First-principles data

Formula, Functional, Remark, Binding energy per atom of the first monolayer relative to free atoms (positive = bound) [eV]
coherent epitaxial Ni film on W(110), rev-vdW-DF2, the same calculation in r2SCAN+rVV10 missed its lab check on wetting; the program warned about an electronic state, 5.31
coherent epitaxial Nb film on V(100), GGA-PBEsol, the same calculation in r2SCAN+rVV10 missed its lab check on wetting; the program warned about an electronic state, 7.80